First-principles data

formula, case, method, remark, result
otherwise Br-covered Si(001)-2×1, "reaction PH3(g) → PH2* + H* (dissociative adsorption) at the two atoms of one dimer (bare Si and bare Si), 2.36 nm² cell", rev-vdW-DF2//r2SCAN+rVV10, r2SCAN+rVV10 missed its lab check on barriers, activation barrier (from the adsorbed state) 0.65 eV; transition-state energy (relative to the separated reactants) -0.68 eV; reverse barrier 1.57 eV
α-cristobalite SiO2(101) with 4.9 single silanols per nm², "reaction O-Hf(MeCp)2(OMe)* + H2S → O-Hf(MeCp)2(SH)* + MeOH (co-reactant's ligand exchange; following O-H* + Hf(MeCp)2Me(OMe) → O-Hf(MeCp)2(OMe)* + CH4; the grafted Hf is bonded to one O of the surface), 1.63 nm² cell", HSE06-D3(BJ)//r2SCAN+rVV10, r2SCAN+rVV10 missed its lab check on barriers; a higher saddle may lie on the way, "activation barrier (from the adsorbed state) 1.15 eV; transition-state energy (relative to the separated reactants) 0.64 eV; reverse barrier (from the adsorbed products) 1.20 eV; overall barrier (largest rise from any state to a later one, desorption included) 1.15 eV"